Calculated properties

Ga2AlN3 (gallium aluminum nitride) (No. 156), (11-20)-oriented surface, thickness t = 4.8 Å by RPBE => ionization potential 5.25 eV
LuThAl6 (P-6m2), neutral He interstitial, 24-atom cell by r2SCAN+SOC => density of states within about 0.4 eV of the Fermi level 0.342 states/eV per atom
NbTiO4 (niobium titanium oxide) (No. 119), (100)-oriented surface, thickness t = 7.9 Å by DFT-PBE => surface energy 0.56 J/m²
Cd5SSe2Te2 (No. 160) by Stillinger-Weber (force field) (remark: without LO-TO splitting) => highest zone-center phonon frequency 345 cm⁻¹